Relaxed structures from a DFT study of these cases:
- the reaction CoBr* + Cl* + HBr(g) → CoBr2* + HCl(g) at the added Co atom (originally bonded to 4 Cl) on CoCl2(10-14) with one added CoCl2 unit
- the reaction CoBr2* → CoBr2(g) at the added Co atom (originally bonded to 4 Cl) on CoCl2(10-14) with one added CoCl2 unit
- the reaction Co* + 2 Cl* → CoCl2(g) at the added Co atom (originally bonded to 4 Cl) on CoCl2(10-14) with one added CoCl2 unit
- the reaction Co* + 2 Cl* + 2 HBr(g) → CoBr2(g) + 2 HCl(g) at the added Co atom (originally bonded to 4 Cl) on CoCl2(10-14) with one added CoCl2 unit
- the etch reaction CoCl2(s) + 2 HBr(g) → CoBr2(g) + 2 HCl(g) of bulk CoCl2 (R-3m)
- the added Co atom (originally bonded to 4 Cl) carrying 1 Br (the surface has 1 Cl fewer) on CoCl2(10-14) with one added CoCl2 unit
- the added Co atom (originally bonded to 4 Cl) carrying 2 Br (the surface has 2 Cl fewer) on CoCl2(10-14) with one added CoCl2 unit

They can include metastable forms and reference structures, such as a clean host or a free molecule. Learned potentials proposed many of the starting structures, and made any amorphous part.

A slab (Br2Cl48Co25, net moment 75 μB), relaxed in r2SCAN+rVV10 with the first 18 atoms held:
75
Lattice="12.6963 0 0 4.9352 11.6979 0 0 0 30" pbc="T T F"
Cl 12.586 0.162 6.004
Cl 2.826 2.115 6
Cl 5.766 4.064 6.002
Cl 8.706 6.013 6.003
Cl 11.646 7.96 6.004
Cl 14.584 9.909 6.005
Cl 7.898 0.851 6.411
Cl 10.836 2.801 6.411
Cl 13.774 4.753 6.413
Cl 4.016 6.702 6.414
Cl 6.955 8.65 6.414
Cl 9.894 10.598 6.411
Co 10.335 0.365 6.519
Co 13.272 2.317 6.518
Co 3.514 4.268 6.518
Co 6.454 6.216 6.52
Co 9.395 8.165 6.52
Co 12.332 10.114 6.519
Co 7.805 0.997 8.819
Co 10.738 2.943 8.819
Co 13.67 4.913 8.817
Co 3.906 6.882 8.839
Co 6.831 8.823 8.838
Co 9.786 10.759 8.816
Cl 10.209 0.557 8.86
Cl 5.424 1.405 8.853
Cl 13.139 2.516 8.854
Cl 8.357 3.348 8.856
Cl 3.378 4.496 8.853
Cl 11.287 5.295 8.854
Cl 6.302 6.446 8.859
Cl 14.23 7.28 8.893
Cl 9.235 8.381 8.853
Cl 4.448 9.24 8.94
Cl 12.2 10.316 8.854
Cl 7.387 11.163 8.892
Cl 2.987 1.951 11.237
Cl 13.602 4.985 11.246
Cl 11.732 7.753 11.237
Cl 9.746 10.85 11.245
Cl 7.748 1.098 11.259
Co 5.375 1.505 11.297
Cl 10.667 3.035 11.259
Co 8.288 3.452 11.298
Cl 5.898 3.893 11.263
Co 11.214 5.379 11.297
Cl 8.811 5.825 11.264
Cl 3.844 6.971 11.3
Co 14.139 7.339 11.334
Cl 6.773 8.915 11.3
Co 7.368 11.27 11.333
Co 4.386 9.334 11.391
Cl 14.709 9.71 11.534
Cl 4.961 11.667 11.534
Co 2.872 2.218 13.563
Co 5.769 4.11 13.605
Co 8.66 6.029 13.605
Co 11.53 7.962 13.564
Cl 5.29 1.697 13.708
Cl 8.19 3.601 13.718
Cl 11.069 5.532 13.709
Cl 13.927 7.362 13.731
Cl 7.429 11.474 13.731
Cl 13.312 2.484 13.938
Cl 4.396 9.319 13.938
Cl 12.163 10.145 13.939
Co 0.129 0.223 13.952
Co 14.436 9.714 13.952
Cl 3.53 4.353 14.116
Cl 6.428 6.255 14.136
Cl 9.307 8.187 14.115
Cl 10.339 0.364 14.192
Co 16.221 10.635 15.737
Br 0.446 0.067 16.539
Br 14.458 9.363 16.539

A slab (Br2Cl48Co25, net moment 75 μB), relaxed in r2SCAN+rVV10 with the first 18 atoms held:
75
Lattice="12.6963 0 0 4.9352 11.6979 0 0 0 30" pbc="T T F"
Cl 12.586 0.162 6.004
Cl 2.826 2.115 6
Cl 5.766 4.064 6.002
Cl 8.706 6.013 6.003
Cl 11.646 7.96 6.004
Cl 14.584 9.909 6.005
Cl 7.898 0.851 6.411
Cl 10.836 2.801 6.411
Cl 13.774 4.753 6.413
Cl 4.016 6.702 6.414
Cl 6.955 8.65 6.414
Cl 9.894 10.598 6.411
Co 10.335 0.365 6.519
Co 13.272 2.317 6.518
Co 3.514 4.268 6.518
Co 6.454 6.216 6.52
Co 9.395 8.165 6.52
Co 12.332 10.114 6.519
Co 7.79 1.014 8.818
Co 10.728 2.961 8.818
Co 13.668 4.913 8.824
Co 3.913 6.858 8.839
Co 6.846 8.812 8.826
Co 9.792 10.758 8.82
Cl 10.195 0.574 8.858
Cl 5.405 1.414 8.869
Cl 13.132 2.527 8.853
Cl 8.346 3.368 8.868
Cl 3.374 4.478 8.855
Cl 11.287 5.314 8.875
Cl 6.314 6.429 8.856
Cl 14.23 7.268 8.902
Cl 9.252 8.375 8.854
Cl 4.459 9.21 8.908
Cl 12.199 10.324 8.857
Cl 7.405 11.158 8.88
Cl 7.725 1.115 11.253
Co 5.345 1.513 11.313
Cl 2.942 1.933 11.311
Cl 10.661 3.055 11.256
Co 8.275 3.468 11.313
Cl 5.878 3.895 11.312
Cl 13.603 4.986 11.267
Co 11.219 5.396 11.319
Cl 8.821 5.845 11.307
Cl 3.857 6.94 11.295
Co 14.16 7.338 11.342
Cl 11.752 7.773 11.326
Cl 6.801 8.895 11.273
Cl 9.738 10.849 11.258
Co 7.363 11.246 11.326
Cl 4.964 11.684 11.342
Co 4.419 9.3 11.353
Cl 14.73 9.687 11.476
Co 12.677 0.167 13.693
Cl 5.272 1.641 13.719
Co 2.872 2.133 13.659
Cl 8.185 3.604 13.729
Co 5.771 4.077 13.669
Cl 11.109 5.504 13.739
Co 8.674 6.02 13.653
Co 11.611 7.918 13.673
Cl 7.318 11.378 13.743
Cl 13.999 7.38 13.771
Cl 4.424 9.472 13.79
Co 14.724 9.663 13.936
Cl 12.245 10.209 13.942
Br 10.198 0.592 13.991
Cl 13.323 2.305 14.223
Cl 3.523 4.288 14.175
Cl 6.436 6.246 14.164
Cl 9.394 8.16 14.209
Co 13.401 11.441 15.626
Cl 14.64 9.68 16.295
Br 7.362 1.317 16.829

A slab (Br2Cl48Co25, net moment 75 μB), relaxed in r2SCAN+rVV10 with the first 18 atoms held:
75
Lattice="12.6963 0 0 4.9352 11.6979 0 0 0 30" pbc="T T F"
Cl 12.586 0.162 6.004
Cl 2.826 2.115 6
Cl 5.766 4.064 6.002
Cl 8.706 6.013 6.003
Cl 11.646 7.96 6.004
Cl 14.584 9.909 6.005
Cl 7.898 0.851 6.411
Cl 10.836 2.801 6.411
Cl 13.774 4.753 6.413
Cl 4.016 6.702 6.414
Cl 6.955 8.65 6.414
Cl 9.894 10.598 6.411
Co 10.335 0.365 6.519
Co 13.272 2.317 6.518
Co 3.514 4.268 6.518
Co 6.454 6.216 6.52
Co 9.395 8.165 6.52
Co 12.332 10.114 6.519
Co 7.789 1.015 8.82
Co 10.73 2.96 8.821
Co 13.668 4.914 8.824
Co 3.915 6.854 8.84
Co 6.846 8.813 8.823
Co 9.792 10.757 8.822
Cl 10.195 0.574 8.857
Cl 5.407 1.413 8.874
Cl 13.132 2.527 8.853
Cl 8.349 3.367 8.873
Cl 3.375 4.476 8.855
Cl 11.288 5.313 8.88
Cl 6.317 6.428 8.856
Cl 14.231 7.267 8.902
Cl 9.253 8.375 8.854
Cl 4.46 9.207 8.899
Cl 12.197 10.323 8.857
Cl 7.405 11.159 8.878
Cl 7.729 1.11 11.256
Co 5.346 1.508 11.317
Cl 2.939 1.936 11.309
Cl 10.667 3.052 11.262
Co 8.278 3.465 11.315
Cl 5.882 3.893 11.321
Cl 13.607 4.989 11.27
Co 11.224 5.395 11.324
Cl 8.827 5.845 11.31
Cl 3.86 6.941 11.293
Co 14.162 7.339 11.339
Cl 11.754 7.775 11.328
Cl 6.799 8.899 11.27
Co 4.417 9.302 11.338
Cl 9.73 10.848 11.261
Co 7.354 11.253 11.323
Cl 4.952 11.688 11.326
Cl 14.73 9.687 11.464
Co 12.612 0.174 13.67
Cl 5.259 1.63 13.715
Co 2.831 2.126 13.656
Cl 8.208 3.589 13.719
Co 5.78 4.048 13.684
Cl 11.119 5.514 13.74
Co 8.691 6.013 13.659
Co 11.626 7.938 13.672
Cl 7.282 11.393 13.741
Cl 14.003 7.395 13.776
Cl 4.427 9.468 13.776
Cl 10.235 0.467 13.931
Co 14.737 9.678 13.925
Cl 12.281 10.242 13.933
Cl 13.264 2.304 14.202
Cl 3.521 4.266 14.184
Cl 6.453 6.218 14.178
Cl 9.408 8.166 14.203
Co 13.493 11.558 15.532
Br 14.716 9.716 16.441
Br 7.492 1.467 16.727
